r²SCAN gives ZnCdMg₂Se₄ [Cm] a mean distance between the selenium site and the 4 closest atoms of 2.567 angstrom.

r²SCAN predicts that HgCdMgSe₃ [Cm] has a mean distance between the selenium site and the 4 closest atoms of 2.636 angstrom.

HSE06 predicts that MgCdHg2Se4 [Pm] has a mean distance between the selenium site and the 4 closest atoms of 2.648 angstrom.

r²SCAN gives ZnCdMgSe₃ [Cm] a mean distance between the selenium site and the 4 closest atoms of 2.563 angstrom.